DFT results

lithium fluoride | HSE06 | calculated minimum direct band gap 11.67 eV | calculated fundamental gap including spin–orbit effects 11.65 eV; vs experiment: band gap = 13.7 eV (single crystal, optical absorption), band gap = 13.6 eV (NaCl structure)
C₁₀H₆Cl₃NO₂S (No. 2) | r2SCAN+rVV10 | calculated minimum direct band gap 1.54 eV
Mn₃Cr(PO₄)₆ (No. 146) | HSE06 | calculated minimum direct band gap 1.05 eV
CsCm(SeO₄)₂ (No. 147) | HSE06 | calculated minimum direct band gap 5.62 eV | calculated fundamental gap including spin–orbit effects 5.04 eV
RbHg₅Br₁₁ (rubidium mercury bromide) (No. 12) | HSE06 | calculated minimum direct band gap 3.36 eV | calculated fundamental gap including spin–orbit effects 3.10 eV | calculated direct band gap with SOC 3.29 eV
La₂ZnSnO₆ (lanthanum zinc tin oxide) (No. 148) | HSE06 | calculated minimum direct band gap 4.81 eV | calculated fundamental gap including spin–orbit effects 4.80 eV | calculated direct band gap with SOC 4.80 eV
LaCuNb₂O₇Cl (No. 123) | HSE06 | calculated minimum direct band gap 2.52 eV
TbAg(C₂O₄)(SO₄)·H₂O (No. 12) | GW (G0W0@r2SCAN) (remark: 4f levels left out) | calculated minimum direct band gap 5.92 eV | quasiparticle residue at the top of the valence band 0.78 | quasiparticle weight at the conduction band minimum 0.80
HoSeF (Pnma) | HSE06 (remark: 4f levels left out) | calculated minimum direct band gap 4.19 eV
BaIn₂SnBr₆ (barium indium tin bromide) (No. 146) | HSE06 | calculated minimum direct band gap 2.98 eV | calculated fundamental gap including spin–orbit effects 2.93 eV | calculated direct band gap with SOC 2.93 eV
K3PaS8 (I-42m) | HSE06 | calculated minimum direct band gap 2.72 eV | calculated fundamental gap including spin–orbit effects 2.49 eV | calculated direct band gap with SOC 2.52 eV
TlInVBr₆ (thallium indium vanadium bromide) (No. 163) | HSE06 | calculated minimum direct band gap 2.61 eV | calculated fundamental gap including spin–orbit effects 2.53 eV